crystal, symmetry, functional, result
Pd2AuZn4, I4/mmm, r2SCAN, PDOS(EF) of palladium 4d orbitals per eV per atom of Pd 0.13; PDOS(EF) of gold 5d orbitals per eV per atom of Au 0.070; PDOS(EF) of zinc 3d orbitals per eV per atom of Zn 0.006
Cu3Ag, Cmmm, r2SCAN, PDOS(EF) of copper 3d orbitals per eV per atom of Cu 0.091; PDOS(EF) of silver 4d orbitals per eV per atom of Ag 0.055